Simulation summary

We ran HSE06 on a near-interfacial V_O center in the SiO$_2$ (amorphous)/β-Ga$_2$O$_3$($\bar{2}$01) stack (3.8 Å into β-Ga$_2$O$_3$ from interface 2, site bonded to 3 Ga) (remark: one site in one model; a metastable level; this method missed its lab check) and found that its (+2/+1) trap energy level above the β-Ga$_2$O$_3$ valence band (E$_T$ − E$_V$) is 3.06 eV, its transition level below conduction band of β-Ga2O3 (+2/+1) is 1.13 eV, its (+2/+1) charge transition level above the a-SiO$_2$ VBM is 3.45 eV, its thermodynamic transition level (+2/+1), energy below the conduction band minimum of amorphous SiO$_2$ is 4.02 eV, its (+1/0) trap energy level above the β-Ga$_2$O$_3$ valence band (E$_T$ − E$_V$) is 2.31 eV and its transition level below conduction band of β-Ga2O3 (+1/0) is 1.88 eV.

When interstitial oxygen near the interface of amorphous Al$_2$O$_3$ on ($\bar{2}$01) β-Ga$_2$O$_3$ (4.2 Å into the β-Ga2O3 from interface 1, bonded to 2 O at charge +2, bonded to 3 Ga at charge -2) is calculated with HISS (remark: one site in one model; not converged with the cell's size; the same calculation in HSE06 missed its lab check), the (0/-2) trap energy level above the β-Ga$_2$O$_3$ valence band (E$_T$ − E$_V$) is 3.88 eV.